At the RPBE+D3 level, the (100) surface of NaAlSi (P4/nmm) (6.1 Å film) shows a N(E) within ~0.2 eV of E_F of 0.285 states/eV per atom.